PET-MAD run on perovskite-type CeRh3B (100) finished: MLIP molecular adsorption energy of N2 (MLIP-relaxed structures) = -1.03 eV
DFT-r2SCAN run on half-Heusler TiFeSb finished: volume per atom = 18 Å^3/atom
DFT-r2SCAN run on Sr4Ti3GeO12 [P4/mnc] finished: total magnetic moment per atom = 0.0 μB per atom
PBE0 run on Y2Be2O5 [P-1] finished: total magnetic moment per atom = 0.0 μB per atom
DFT-r2SCAN run on InTaSe2 [P-6m2] finished: bulk modulus B = 49 GPa
DFT-r2SCAN run on PtBe [P213] finished: bulk modulus B = 207 GPa
G0W0@r²SCAN (with r²SCAN's spin-orbit coupling added) run on HgAl2SiAs4 [I-4] finished: smallest direct bandgap in single-shot GW (G₀W₀) with spin–orbit effects = 1.53 eV, calculated ΔEg (direct minus fundamental, SOC-corrected G0W0) = 0.00 eV
DFT-r2SCAN run on AgPb2Nb3O10 [P3m1] finished: total magnetic moment per atom = 0.0 μB per atom